hexagonal Ti3VC2 [P63/mmc, #194], neutral N at an interstitial site (N_i), supercell of 48 atoms
functional: r2SCAN
remark: doubtful: the cells may differ in a second way, such as a distortion that only some of them made, so their differences needn't come from the stated change
N(E) within ~0.4 eV of EF: 0.610 states/eV per atom

SrPtGa6 [P4/mmm]
functional: r2SCAN
N(E) within ~0.4 eV of EF: 0.270 states/eV per atom